Computed values

r2SCAN+rVV10 gives Ta_2 on hydroxylated monoclinic HfO2(-111), terminal OH density 2.3 nm⁻², bridging OH density 2.3 nm⁻² (lowest form found, including any reaction with the surface) (remark: this method missed its lab check; it reacts with the surface, and a lower structure may well be missing) an E_form per atom (vs. bulk metal) of 2.85 eV and an E_b = (E_slab + n E_atom − E_cluster/slab)/n of 5.46 eV. r2SCAN+rVV10//rev-vdW-DF2 gives the reaction 2 Ni(EtCp)2(g) + SiH2I2(g) → Ni2Si(s) + 4 cyclo[C(CHCH3)CHCHCHCH](g) + 3 H2(g) + I2(g) (remark: this method missed its lab check, putting depositions too far uphill) a reaction energy (electronic) of 3.84 eV, a ΔG_rxn (200 °C, each gas at 1 bar) of -0.06 eV, a ΔG_rxn (300 °C, each gas at 1 bar) of -0.74 eV and a ΔG_rxn (400 °C, each gas at 1 bar) of -1.43 eV. r2SCAN predicts that Al interstitial in a-Si4O5N2 (charge 0, mean over cells) (remark: a learned potential made the glass; charge or spin leaves the guest in some cells) has an E_strain of the glass (transition state of migration) of 4.55 eV. PBEsol ΔSCF on HSE06 geometries gives a Si atom (bonded to 1 H at 1.78 Å and 4 C at 1.89 to 1.95 Å; bonded to the added H; 6.8 Å into the 4H-SiC from the interface) at interstitial H (charge -1; 6.8 Å into the 4H-SiC from the interface) in a stack of nitrided SiO2 on 4H-SiC(11-20) (remark: atoms' shifts narrowly missed their lab check; one small model of the interface; the frozen core made Si's shifts 12% too large in test molecules) a Si 2p binding energy shift with respect to the same atom without the defect of -0.53 eV, an initial-state term of ΔE_B(Si 2p) relative to the same atom in the defect-free model of -0.47 eV and a ΔE_B^final(Si 2p), screening term only, vs. the same atom without the defect of -0.06 eV. finite-field PBEsol predicts that those unreacted N-H bonds that were held in place (22 per cell) around the step N-H* + SiH3(NiPr2) → N-SiH3* + HNiPr2 on (0001) face of beta-Si3N4 carrying 6.0 NH2 sites and 6.0 NH sites per nm² (1.5 nm² cell) (remark: not checked against measurements; the product may have lower forms; each bond is taken as a local mode) has a combined infrared band strength of their stretches following the step, for polarisation normal to the surface of 206 km/mol. r2SCAN+rVV10 predicts that one calcium atom on an unsupported 1T-phase HfS2 monolayer with one sulfur vacancy on the upper side (where it lands from above) has a Ca Bader charge of 1.43 e, a shortest Ca-S distance of 2.69 Å and a shortest Ca-Hf distance of 3.44 Å. HSE06 predicts that a Cr atom occupying a Si lattice site (CrSi) in sinoite (disilicon dinitride oxide) (charge +1, spin 1/2, about C1 symmetry, nucleus: Si with 1 O at 1.61 Å and 3 N at 1.71 to 1.76 Å, 3.07 Å from the atom with the most spin) has a spin-up minus spin-down electron count in the atom's Voronoi cell of 0.004 electrons, a s contribution to the site's PAW-sphere spin magnetisation of 0.001 electrons, a p-orbital spin population in the atom's PAW sphere of 0.001 electrons and an integrated d spin density inside the atomic PAW sphere of 0.001 electrons. LAK on r2SCAN geometries gives a Zn atom (bonded to 4 O; to 5 O without the defect; 3.72 Å from the defect) at an O vacancy holding two H (charge 0; as two H on metals; the missing O was bonded to 4 Zn; nearest metals Zn at 1.9 Å, Zn at 1.9 Å, Zn at 1.9 Å, Zn at 2.2 Å and Ga at 3.5 Å) in amorphous indium gallium zinc oxide with an atomic ratio of In:Ga:Zn = 5:1:6 (remark: such values missed their lab check; a learned potential made the glass) a ⁶⁷Zn quadrupole coupling constant (C_Q) of -15.0 MHz.